Q: What does HSE06 on r²SCAN geometries give for a Ga atom (neighbours O at 1.82, 1.86 and 1.88 Å; H at 1.61 Å; nearest metal Ga at 3.14 Å; 1.61 Å from the defect) at an O vacancy holding one H (charge +1; as H on metal; the missing O was bonded to 2 In and 1 Ga; nearest metals Ga at 1.9 Å, In at 2.3 Å, In at 2.6 Å, In at 3.2 Å and In at 3.4 Å) in amorphous In-Ga oxide (In:Ga = 2:1) (remark: such values missed their lab check; a learned potential made the glass)?
A: The ⁷¹Ga quadrupole coupling constant (C_Q) is -15.7 MHz and the electric-field-gradient (EFG) asymmetry η is 0.78.